DFT results

[r2SCAN+rVV10] a free-standing (011) film of 8 cation layers cut from polar orthorhombic (Pca21) ZrO2, polar axis c, at +3% biaxial strain, with 1 × (OH⁻ added on the positive face and H⁺ added on the negative face) per 40 Å² cell (remark: not checked against measurements): mean bond length in cation plane 1 from the P+ surface = 2.102 Å, mean bond length in cation plane 2 from the P+ surface = 2.166 Å, mean bond length in cation plane 3 from the P+ surface = 2.163 Å, mean bond length in cation plane 4 from the P+ surface = 2.156 Å, mean bond length in cation plane 5 from the P+ surface = 2.151 Å, mean bond length in cation plane 6 from the P+ surface = 2.150 Å
[r2SCAN+rVV10] a free-standing (010) film of 6 cation layers cut from antipolar orthorhombic (Pbca) HfO2, indexed on a 10.0 × 5.2 × 5.0 Å cell, with 5 H2O taken up on each face per 50 Å² cell (remark: not checked against measurements): average bond distance in metal layer 1 counting inward from the surface (mean of top and bottom) = 2.129 Å, average bond distance in metal layer 2 counting inward from the surface (mean of top and bottom) = 2.133 Å, average bond distance in metal layer 3 counting inward from the surface (mean of top and bottom) = 2.133 Å